Calculated properties

Task: estimate the PBE0-D3(BJ)/SMD//B3LYP-D4 result for the aqueous oxidation of the Si-Si bond of Si(SiH3)(OH)2-SiH3 (a cluster model of silicon) by H2O2 with H3O⁺ (3 further explicit waters, etchant at 1 mol/L, its parts already together, multistep oxidation) (remark: this method missed its lab check).
Answer: free energy of the pre-reaction complex with respect to the isolated reactants at 25 °C -0.5 kJ mol⁻¹, G_rel of the intermediate (adduct, 25 °C, separated reactants as reference) 53.6 kJ mol⁻¹, Gibbs free energy of TS2 (Si–O bond formation, Si–Si and O–O bond cleavage, 3 H transfers) relative to the separated reactants at 25 °C 78.4 kJ mol⁻¹ and G_rel of the product complex (25 °C, reference: infinitely separated reactants) -521.7 kJ mol⁻¹

Task: estimate the r2SCAN-D4/SMD//B3LYP-D4 result for aqueous-phase rupture of the Ti–O linkage in Ti(OH)₃-OTi(OH)₃, a cluster mimicking TiO₂, by HF₂⁻ in the presence of NH₄⁺ (via initial addition of the incoming ligand to the metal, 1 M etchant as a preformed complex, 3 added explicit waters) (remark: this method missed its lab check; includes the metal's uptake of water; the metal may hold too few waters; forms with a further bridge, which can be much lower, were left out).
Answer: free energy of the pre-reaction complex with respect to the isolated reactants at 25 °C 0.1 kJ mol⁻¹, activation free energy from the separated reactants to the first transition state (Ti–F bond formation) at 25 °C 8.7 kJ mol⁻¹, relative free energy ΔG of IM1 at 25 °C (bond still intact, new ligand other than water at the metal centre, separated reactants taken as zero) -28.8 kJ mol⁻¹, Gibbs free energy of TS2 (Ti–F bond formation) relative to the separated reactants at 25 °C -18.2 kJ mol⁻¹, ΔG(IM2) relative to isolated reactants (bond unbroken, new metal-bound group other than H₂O, T = 25 °C) -57.9 kJ mol⁻¹ and ΔG(separated reactants → Ti-O cleavage TS3) at 25 °C -9.9 kJ mol⁻¹

Q: What does r2SCAN-D4/SMD//B3LYP-D4 give for the aqueous cleavage of the Si-H bond of SiH(SiH3)2-H (a cluster model of silicon) by two HF (associative route in 1 M pre-associated etchant with 3 extra explicit solvent waters) (remark: this method missed its lab check)?
A: The free energy of the pre-reaction complex with respect to the isolated reactants at 25 °C is 30.7 kJ mol⁻¹, the Gibbs free energy of the first transition state (Si-F bond formation and 4 H transfers) relative to the separated reactants at 25 °C is 83.3 kJ mol⁻¹, the G_rel of the intermediate (adduct, 25 °C, separated reactants as reference) is 83.3 kJ mol⁻¹ and the G_rel of the product complex (25 °C, reference: infinitely separated reactants) is -20.3 kJ mol⁻¹.

Q: What does r2SCAN-D4/SMD//B3LYP-D4 give for the aqueous cleavage of the Si-Si bond of SiH3-SiH3 (a cluster model of silicon) by water (helped by HF) (3 extra explicit H2O, [etchant] = 1 M, direct route, no adduct) (remark: this method missed its lab check)?
A: The free energy of the pre-reaction complex with respect to the isolated reactants at 25 °C is 27.5 kJ mol⁻¹, the free-energy barrier from the separated reactants for Si–O bond formation and Si–Si bond cleavage with 5 hydrogen transfers at 25 °C is 133.5 kJ mol⁻¹ and the G_rel of the product complex (25 °C, reference: infinitely separated reactants) is -41.3 kJ mol⁻¹.

Task: estimate the LC-ωPBE-D3(BJ)/SMD//B3LYP-D4 result for the aqueous Si(SiH₃)₂(OH)-H + HF₂⁻ reaction (Si-H cleavage, Si cluster model) (3 additional explicit H₂O, etchant at 1 mol L⁻¹, associative reaction path) (remark: this method missed its lab check).
Answer: free energy of the pre-reaction complex with respect to the isolated reactants at 25 °C 20.9 kJ mol⁻¹, activation free energy from the separated reactants to the first transition state (Si–F bond formation) at 25 °C 59.7 kJ mol⁻¹, G_rel of the intermediate (adduct, 25 °C, separated reactants as reference) 37.7 kJ mol⁻¹, free energy of the second transition state (Si–H bond breaking and hydrogen transfer) with respect to the isolated reactants at 25 °C 56.6 kJ mol⁻¹ and G_rel of the product complex (25 °C, reference: infinitely separated reactants) -49.9 kJ mol⁻¹

Q: What does ωB97M-V/C-PCM//B3LYP-D4 give for neutral Ge–Si bond hydrolysis in Ge(GeH₃)(SiH₃)(OH)–SiH₃ (SiGe cluster model) in water (adduct-free direct route in pure H₂O, 3 explicit waters in addition to the reactants) (remark: this method missed its lab check)?
A: The free energy of the pre-reaction complex with respect to the isolated reactants at 25 °C is 16.0 kJ mol⁻¹, the Gibbs energy at 25 °C of the activated complex (forming Ge···O, breaking Ge···Si, transfer of H) minus that of the isolated reactants is 169.8 kJ mol⁻¹ and the G_rel of the product complex (25 °C, reference: infinitely separated reactants) is 5.4 kJ mol⁻¹.

Q: What does r2SCAN-D4/SMD//B3LYP-D4 give for the cleavage of the Si–Si bond in the Si cluster model Si(SiH₃)(OH)₂-SiH₃ by HCl in water (3 additional explicit water molecules, 1 M preassociated etchant, direct pathway without adduct formation) (remark: this method missed its lab check)?
A: The free energy of the pre-reaction complex with respect to the isolated reactants at 25 °C is 6.4 kJ mol⁻¹, the free-energy barrier from the separated reactants for Si–Cl bond formation and Si–Si bond cleavage with 3 hydrogen transfers at 25 °C is 110.4 kJ mol⁻¹ and the G_rel of the product complex (25 °C, reference: infinitely separated reactants) is -64.9 kJ mol⁻¹.

Task: estimate the ωB97M-V/C-PCM//B3LYP-D4 result for the oxidation of the Si–Si bond in the silicon cluster model SiH₂(OH)–SiH₂SiH₃ by aqueous peracetic acid (3 additional explicit water molecules, 1 M etchant, stepwise oxidation) (remark: this method missed its lab check).
Answer: free energy of the pre-reaction complex with respect to the isolated reactants at 25 °C 26.5 kJ mol⁻¹, Gibbs free energy of the first transition state (Si-O bond formation and 3 H transfers) relative to the separated reactants at 25 °C 81.1 kJ mol⁻¹, G_rel of the intermediate (adduct, 25 °C, separated reactants as reference) 73.5 kJ mol⁻¹, ΔG(TS2) vs. separated reactants (Si–O forming, Si–Si and O–O breaking, 25 °C) 92.7 kJ mol⁻¹ and G_rel of the product complex (25 °C, reference: infinitely separated reactants) -511.1 kJ mol⁻¹

Task: estimate the r2SCAN-D4/SMD//B3LYP-D4 result for the reaction of HCl with GaCl₂(H₂O)–SbH₂ (model compound for GaSb) that cleaves the Ga–Sb linkage in aqueous solution (via initial addition of the incoming ligand to the metal, 1 M etchant as a preformed complex, 3 added explicit waters) (remark: this method missed its lab check; includes the metal's uptake of water; the metal may hold too few waters).
Answer: free energy of the pre-reaction complex with respect to the isolated reactants at 25 °C 6.8 kJ mol⁻¹, G_rel of the first TS (Ga-Cl forming, Ga-O breaking) at 25 °C, referenced to the free reactants 39.4 kJ mol⁻¹, relative free energy ΔG of IM1 at 25 °C (bond still intact, new ligand other than water at the metal centre, separated reactants taken as zero) -13.4 kJ mol⁻¹, Gibbs free energy of the second transition state (H transfer) relative to the separated reactants at 25 °C 54.5 kJ mol⁻¹, ΔG(IM2) relative to isolated reactants (bond unbroken, new metal-bound group other than H₂O, T = 25 °C) 37.2 kJ mol⁻¹ and ΔG(separated reactants → Ga-Sb cleavage TS3) at 25 °C 49.5 kJ mol⁻¹

Q: What does DLPNO-CCSD(T)/CBS//B3LYP-D4 plus ωB97M-V/SMD solvation give for the aqueous cleavage of the Si-Ge bond of SiH2(OH)-GeH3 (a cluster model of SiGe) by HF (3 further explicit waters, etchant at 1 mol/L, associative path) (remark: this method missed its lab check)?
A: The free energy of the pre-reaction complex with respect to the isolated reactants at 25 °C is 23.3 kJ mol⁻¹, the free energy of intermediate 1 (adduct) at 25 °C with respect to the separated reactants is 69.8 kJ mol⁻¹, the Gibbs free energy of TS2 (Si–Ge bond cleavage) relative to the separated reactants at 25 °C is 66.6 kJ mol⁻¹, the relative free energy of the bond-cleaved second intermediate bearing a new group on its center (25 °C, sum of isolated reactants set to zero) is 54.8 kJ mol⁻¹ and the G_rel of the product complex (25 °C, reference: infinitely separated reactants) is -86.0 kJ mol⁻¹.

Q: What does ωB97M-V/C-PCM//B3LYP-D4 give for the aqueous cleavage of the Si-O bond of SiF-O at a corner of the cage Si4O6, whose other corners bear H (a cluster model of SiO2) by HF2⁻ (3 further explicit waters, etchant at 1 mol/L, associative path) (remark: this method missed its lab check)?
A: The free energy of the pre-reaction complex with respect to the isolated reactants at 25 °C is 35.7 kJ mol⁻¹, the activation free energy from the separated reactants to the first transition state (Si–F bond formation) at 25 °C is 38.6 kJ mol⁻¹, the free energy of intermediate 1 (adduct) at 25 °C with respect to the separated reactants is -4.0 kJ mol⁻¹, the G(TS2) − G(separated reactants) for the Si–F bond-forming and H-transfer step at 25 °C is 2.7 kJ mol⁻¹, the ΔG(separated reactants → adduct Int2) at 25 °C is -17.5 kJ mol⁻¹ and the G_rel of the product complex (25 °C, reference: infinitely separated reactants) is -83.9 kJ mol⁻¹.

Task: estimate the r2SCAN-D4/SMD//B3LYP-D4 result for the H₂O₂-induced oxidation in water of the Si–Ge linkage in a Si(GeH₃)(OH)₂–GeH₃ cluster representing SiGe (3 additional explicit water molecules, 1 M etchant, stepwise oxidation) (remark: this method missed its lab check).
Answer: free energy of the pre-reaction complex with respect to the isolated reactants at 25 °C 13.6 kJ mol⁻¹, ΔG_TS1 referenced to the separate reactants (Si–O bond making and H transfer, T = 25 °C) 53.8 kJ mol⁻¹, G_rel of the intermediate (adduct, 25 °C, separated reactants as reference) 51.0 kJ mol⁻¹, Gibbs energy of the second transition state relative to the separated reactants (Ge-O forms, Si-Ge breaks, O-O breaks and 2 H transfers, 25 °C) 46.0 kJ/mol and G_rel of the product complex (25 °C, reference: infinitely separated reactants) -450.9 kJ mol⁻¹

Task: estimate the r2SCAN-D4/SMD//B3LYP-D4 result for the aqueous-phase scission of the Si-C linkage by HF₂⁻ in the Si(CH₃)₂(OH)-CH₃ cluster representing an organosilicate low-κ dielectric (3 extra explicit H2O, [etchant] = 1 M, direct route, no adduct) (remark: this method missed its lab check).
Answer: free energy of the pre-reaction complex with respect to the isolated reactants at 25 °C 17.3 kJ mol⁻¹, Gibbs energy of the transition state relative to the separated reactants (Si-F forms, Si-C breaks and H transfer, 25 °C) 152.7 kJ/mol and G_rel of the product complex (25 °C, reference: infinitely separated reactants) -90.1 kJ mol⁻¹

Q: What does DLPNO-CCSD(T)/CBS//B3LYP-D4 plus ωB97M-V/SMD solvation give for HF-mediated Si–N bond cleavage in the Si(NH₂)₂F-NHSiH₃ cluster model of SiN_x in water (3 additional explicit H₂O, etchant at 1 mol L⁻¹, associative reaction path) (remark: this method missed its lab check)?
A: The free energy of the pre-reaction complex with respect to the isolated reactants at 25 °C is 25.1 kJ mol⁻¹, the activation free energy from the separated reactants to the first transition state (Si–F bond formation) at 25 °C is 32.2 kJ mol⁻¹, the free energy of intermediate 1 (adduct) at 25 °C with respect to the separated reactants is -48.4 kJ mol⁻¹, the Gibbs free energy of TS2 (Si–O bond formation) relative to the separated reactants at 25 °C is 11.5 kJ mol⁻¹, the ΔG(separated reactants → adduct Int2) at 25 °C is 9.3 kJ mol⁻¹ and the G(TS3, 3 H transfers) − ΣG(isolated reactants) at 25 °C is 15.9 kJ mol⁻¹.

Q: What does ωB97M-V/C-PCM//B3LYP-D4 give for the oxidation of the Si–H bond in the silicon cluster model SiH₂(SiH₃)–H by HO₂⁻ in aqueous solution (3 additional explicit water molecules, 1 M etchant, stepwise oxidation) (remark: this method missed its lab check)?
A: The free energy of the pre-reaction complex with respect to the isolated reactants at 25 °C is 22.5 kJ mol⁻¹, the activation free energy from the separated reactants to the first transition state (Si–O bond formation) at 25 °C is 24.4 kJ mol⁻¹, the G_rel of the intermediate (adduct, 25 °C, separated reactants as reference) is 12.9 kJ mol⁻¹, the Gibbs free energy change from the separate reactants to transition state 2 (O–H bond formation, Si–H and O–O bond rupture, H transfer) at 25 °C is 77.7 kJ mol⁻¹ and the G_rel of the product complex (25 °C, reference: infinitely separated reactants) is -417.8 kJ mol⁻¹.

Q: What does PBE0-D3(BJ)/SMD//B3LYP-D4 give for the aqueous cleavage of the Sn-O bond of Sn(OH)3-OGa(OH)2(H2O) (a cluster model of an oxide of In, Ga, Zn or Sn, such as IGZO or ITO) by acid hydrolysis with H3O⁺ (with 3 extra water molecules treated explicitly, 1 mol L⁻¹ etchant, via hydrolysis) (remark: this method missed its lab check; includes the metal's uptake of water; the metal may hold too few waters; forms with a further bridge, which can be much lower, were left out)?
A: The free energy of the pre-reaction complex with respect to the isolated reactants at 25 °C is -57.7 kJ mol⁻¹, the Gibbs energy of the transition state relative to the separated reactants (Sn-O breaks and H transfer, 25 °C) is -23.7 kJ/mol and the G_rel of the product complex (25 °C, reference: infinitely separated reactants) is -50.8 kJ mol⁻¹.